Computed values

monoclinic ZrO₂, point defect N(O), on the O site with 4 Zr neighbours at a mean 2.21 Å, net spin 1 μB at charge 0 and 0 μB at charge -1, in a metastable form at charge 0
functional: DD-r²SCAN
remark: one charge is never the lowest (negative U); such values missed their lab check
vertical photoluminescence energy for electron capture at charge 0: 2.84 eV
Franck-Condon photoionization energy for electron release from charge -1: 5.26 eV

baddeleyite-type HfO₂, Sc(Hf)–V(O) center, on the O site with 3 Hf neighbours at a mean 2.08 Å, net spin 1 μB at charge 0 and 0 μB at charge -1, in a metastable form at charge -1
functional: HSE
remark: such energies were too low in their lab check
vertical photoluminescence energy for electron capture at charge 0: 0.19 eV
Franck-Condon photoionization energy for electron release from charge -1: 2.13 eV